Computed values

formula; case; functional; remark; mean QTAIM charge of the cations in cation plane 13 [e]; mean QTAIM charge of the cations in cation plane 14 [e]; mean QTAIM charge of the cations in cation plane 15 [e]; mean QTAIM charge of the cations in cation plane 16 [e]
polar tetragonal (P4mm) PbZr0.5Ti0.5O3(001) slab between the (001) faces of two short-circuited vanadium electrodes; 16 cation planes thick, ending in (Zr,Ti)O2 below and PbO above, ordered alloy, bcc V strained to fit the film, single domain, polarized away from the top interface, planes counted from the interface that the polarization points away from; r²SCAN+rVV10; "not checked against measurements; the electrode is strained by up to 5.3%; an interface reacted"; 1.40; 2.46; 1.39; 1.87